Ni7Ag2 (P-31m, trigonal) by PBEsol => N(E) within ~0.4 eV of EF 1.444 states/eV per atom, DOS spin polarization near EF -62.97 %, highest spin moment of any atom 0.633 μ_B